First-principles data

Within r²SCAN+U, the (201) face of C1 O5 Ti4 in C2/m (top layer O, then Ti and Ti) is found to have a work function of 3.2 eV.

Within r2SCAN, the (110) face of Heusler HoPd2Sn (top layer HoPd2Sn, then HoPd2Sn) is found to have a work function of 3.6 eV.

Within r2SCAN, the (110) face of Fe1 Si64 in P-43m (top layer 16 Si, then 16 Si and 16 Si) is found to have a work function of 5.1 eV.

The (001) face of Ga2 Pt1 Ti3 in P4/mmm (top layer Ti, then Ga, Ti and Pt) was studied in r2SCAN, where its work function equals 4.3 eV.

Within r2SCAN, the (100) surface of Sr3MgRh3 in Cmcm (ending in Sr3MgRh3 over Sr3MgRh3) is found to have a work function of 3.1 eV.

The (110) face of Ga1 Si64 in P-43m (top layer a half-occupied layer of Si, then 16 Si and 16 Si) was studied in r2SCAN, where its work function equals 5.1 eV.

The (110) face of L12 VRh3 (top layer VRh, then 2 Rh) was studied in r2SCAN, where its work function equals 4.2 eV.

The (110) face of Cu4 Ho1 In1 in F-43m (top layer HoCu2In, then 2 Cu) was studied in r2SCAN, where its work function equals 3.8 eV.

Within r2SCAN, the (10-10) face of Co3 Ga2 Mn1 in P-3m1 (top layer MnCo2Ga, then Co2Ga2) is found to have a work function of 4.5 eV.

The (111) face of antiperovskite La3AlC (top layer La3Al, then C) was studied in r2SCAN, where its work function equals 3.0 eV.

The (100) face of Fe1 Sb1 Te1 in P21/c (top layer Te, then Fe) was studied in r2SCAN, where its work function equals 4.7 eV.

Within r2SCAN, the (10-10) face of P4 Ru6 Sc1 in P-6m2 (top layer Ru, then 2 Ru) is found to have a work function of 4.7 eV.